Calculated properties

EuVO4 (I41/a, no. 88), Mössbauer signal from 151Eu nuclei by r2SCAN => Eu Mössbauer shift δ (w.r.t. EuF3) 1.4 mm/s
Y3InTe2 (Immm, no. 71) by r2SCAN+rVV10 => unscreened Drude ħω_p 2.58 eV, smallest principal Drude plasma energy ħω_p 2.16 eV, lowest plasmon frequency 14.19 eV, solar absorptance at zero transmittance 56 %, luminous transmittance T_lum for a 10 nm thin film 41 %, width of the hyperbolic frequency range 0.00 eV
Sr2Al2Ge2P (C2/m, no. 12) by r2SCAN => single-crystal elastic constant C44 21.1 GPa, single-crystal elastic constant C55 32.2 GPa, single-crystal elastic constant C66 43.6 GPa, single-crystal elastic constant C15 -18.2 GPa, single-crystal elastic constant C25 -4.6 GPa, single-crystal elastic constant C35 1.0 GPa
Ta4NiIr (I422, no. 97) by r2SCAN => ωp 3.19 eV, r.m.s. Fermi speed 2.65 ×10⁵ m/s, product of electrical resistivity ρ and carrier mean free path λ 14.2 ×10⁻¹⁶ Ω m², ħω_p,min 3.07 eV, highest plasma frequency ωp in any direction 3.43 eV, figure of merit ρλ along the optimal transport axis 13.0 ×10⁻¹⁶ Ω m²
Y6Ge3TeSe2 (C2/m, no. 12) by r2SCAN+rVV10 => G 46.1 GPa, Young's modulus of elasticity 113 GPa, Poisson's ratio 0.23, density 5.58 g/cm³, bulk modulus 69.9 GPa, AU 0.61
InGeF5 (Immm) by r2SCAN => formation energy relative to the convex hull 145 meV per atom, energy of cohesion 3.92 eV per atom, density 4.08 g/cm³
NaZn4AsP2 (R-3m, no. 166) by r2SCAN => energy separation ΔE to the next valence band 0.00 eV
Sb2Se (C2/m, no. 12) by r2SCAN+rVV10 => (ρλ)_max (worst transport axis) 16.7 ×10⁻¹⁶ Ω m²
Ag4MnGe2S7 (Cc, no. 9) by r2SCAN => ΔE to next VB (same spin) 0.03 eV
HfZrAs (Pnma, no. 62) by r2SCAN => (ρλ)_max (worst transport axis) 27.9 ×10⁻¹⁶ Ω m²
RuIrGaAl (F-43m, no. 216) by r2SCAN => imaginary part of the interband dielectric function at 3 eV 12, imaginary part of the interband dielectric function at 5 eV 6.8
La2Ag6In (P-3m1, no. 164) by r2SCAN => electronic DOS at the Fermi energy 0.50 per eV per atom
C5H4NO3PSn (P21/c, no. 14) by r2SCAN+rVV10 => 2p-projected electron count per O site in the occupied bands 5.0, centre of gravity of the occupied O 2p states with respect to the top of the valence band -3.50 eV
YbMgPd (Pnma, no. 62) by r2SCAN => real part ε1 of the complex permittivity for 633 nm light -11, imaginary permittivity ε″ at 633 nm 15
Zn3In5 (P-1, no. 2) by r2SCAN => 3d-projected electron count per Zn site in the occupied bands 10, normalized first moment of the occupied Zn 3d projected density of states about EF -7.73 eV, 5s-projected electron count per In site in the occupied bands 1.4, normalized first moment of the occupied In 5s projected density of states about EF -5.06 eV, 5p-projected electron count per In site in the occupied bands 2.2, normalized first moment of the occupied In 5p projected density of states about EF -3.34 eV
Ca2PdGa2 (C2/m) by r2SCAN => 4d-projected electron count per Pd site in the occupied bands 9.4, normalized first moment of the occupied Pd 4d projected density of states about EF -3.27 eV, 4s-projected electron count per Ga site in the occupied bands 1.4, normalized first moment of the occupied Ga 4s projected density of states about EF -6.14 eV, 4p-projected electron count per Ga site in the occupied bands 2.7, normalized first moment of the occupied Ga 4p projected density of states about EF -1.93 eV